First-principles data

We ran PBEsol on Ru on Si's site paired with one Si vacancy in Ru2Si (Pnma) (remark: the same calculation in r2SCAN missed its lab check on diffusion in compounds; its lowest form is Ru vacancy plus 2 × Ru on Si's site) and found that its effective defect formation energy in the stoichiometric compound at 300 °C is 3.28 eV.